{"formula": "(101) face of α-cristobalite (SiO₂) bearing 4.9 single silanols (≡Si–OH) per square nanometre", "case": "reaction La-O-H* + SiCl4 → La-O-SiCl3* + HCl (next cycle's ligand exchange; following O-H* + LaCp3 → O-La(C5H5)2* + CpH and then O-La(C5H5)2* + H2O → O-La(C5H5)(OH)* + CpH and then O-La(C5H5)(OH)* + H2O → O-La(OH)2* + CpH; the grafted La is bonded to two O and two OH of the surface), simulation box cross-sectional area: 1.63 nm2", "xc": "rev-vdW-DF2//r²SCAN+rVV10", "remark": "not checked against measurements; the starting surface has a lower form", "reactant Ead (negative for exothermic adsorption) [eV]": -1.19, "final-state energy with the by-product desorbed, referenced to the isolated reactants [eV]": -0.92, "energy change on going from infinitely separated reactants to surface-bound products, before any desorb [eV]": -1.22, "energy cost of releasing the product molecule from the surface into the gas phase [eV]": 0.30}
{"formula": "6L WSe₂ stack with AbA BcB CaC BcB CaC BcB stacking", "case": "site order: bottom to top, uppercase = anion", "xc": "LDA", "remark": "not checked against measurements", "difference in mean electrostatic potential at the atomic sites (layer 2 minus layer 1, counted from the bottom) [mV]": -52.5, "difference in mean electrostatic potential at the atomic sites (layer 3 minus layer 2, counted from the bottom) [mV]": -63.2, "difference in mean electrostatic potential at the atomic sites (layer 4 minus layer 3, counted from the bottom) [mV]": 60.7, "difference in mean electrostatic potential at the atomic sites (layer 5 minus layer 4, counted from the bottom) [mV]": -60.7, "difference in mean electrostatic potential at the atomic sites (layer 6 minus layer 5, counted from the bottom) [mV]": 49.8}
{"formula": "an interstitial N2 molecule in amorphous InGaZnO4 (cooled at 3 K/ps)", "xc": "r²SCAN", "remark": "a learned potential made the glass; not checked against measurements; a lower hop is often missed; one hop doesn't show how mobile it is", "standard deviation of the lowest single-hop N₂ migration barrier over void-adjacent sites in charge state 0 [eV]": 0.68}
{"formula": "MgO", "sg": "Fm-3m", "case": "F on O's site next to a vacancy of Mg, charge +2, spin 3/2, about C2v symmetry, nucleus: O with 5 Mg at 2.14 to 2.25 Å, with the most spin, mean of 2 alike", "xc": "DD-PBE0 on HSE06 geometries", "remark": "HSE06, which gave the structure, may spread the hole too far", "isotropic hyperfine interaction with the oxygen-17 nucleus [MHz]": -16.8, "axial component of the ¹⁷O hyperfine tensor, (A∥ − A_iso)/2 [MHz]": -40.9, "quadrupolar coupling constant χ of oxygen-17 [MHz]": -15.6, "net unpaired spin inside the atomic Voronoi polyhedron [electrons]": 0.835}
{"formula": "amorphous In-Ga oxide (In:Ga = 2:1)", "case": "O atom (neighbours Ga at 1.83 Å (which has 4 O), Ga at 1.95 Å (5 O), In at 2.08 Å (6 O); 2.68 Å from the defect) at an O vacancy holding two H (charge 0; as two H on metals; the missing O was bonded to 1 In and 2 Ga; nearest metals Ga at 1.9 Å, Ga at 2.0 Å, In at 2.5 Å, In at 3.1 Å and In at 3.3 Å)", "xc": "LAK ΔSCF on r²SCAN geometries", "remark": "not checked against measurements; a learned potential made the glass", "oxygen 1s core-level binding energy minus its mean value in the film without defects [eV]": 0.03}
{"formula": "gas-phase formation of Ga(CH₃O)₃ and CH₄ from Ga(CH₃O)₂(CH₃) and CH₃OH by protonolysis", "xc": "transition-state theory with Eckart tunneling on PW6B95-D3(BJ)//ωB97X-D3(BJ)", "remark": "the same calculation in ωB97M-V missed its lab check on rates", "log10(k∞/cm³ molecule⁻¹ s⁻¹) at 100 °C": -24.2, "log10(k∞/cm³ molecule⁻¹ s⁻¹) at 200 °C": -22.3, "log10(k∞/cm³ molecule⁻¹ s⁻¹) at 300 °C": -21.0, "log10(k∞/cm³ molecule⁻¹ s⁻¹) at 400 °C": -20.0}
{"formula": "θ-Al2O3", "sg": "C2/m", "case": "Ga on Al's site next to Mg on Al's site, charge +1, spin 1, on the Al site with 4 O at a mean 1.77 Å and the Al site with 6 O at a mean 1.93 Å, about C1 symmetry, nucleus: O with 2 Al at 1.83 to 1.97 Å and 1 Mg at 2.12 Å, with the most spin", "xc": "HSE", "p-projected spin magnetization within the atom's PAW sphere [electrons]": 0.647}
{"formula": "oxidation of Si(OH)-H at its Si-H bond, on an edge of an H-capped ten-atom cage cluster of silicon mimicking the (100) face, by H₂O₂ with NH₃ in aqueous solution", "case": "3 additional explicit water molecules, 1 M preassociated etchant, stepwise oxidation", "xc": "ωB97M-V/SMD//B3LYP-D4", "remark": "this method missed its lab check; the change with temperature is unreliable; probably too high, as this functional overestimates saddles with a long O-O bond", "Gibbs free energy barrier at 80 °C (largest rise from the reactants or any preceding minimum) [kJ/mol]": 93.8, "base-10 logarithm of the per-bond Eyring rate in s⁻¹ at 80 °C and a pre-associated etchant concentration of 1 mol L⁻¹": -1.0}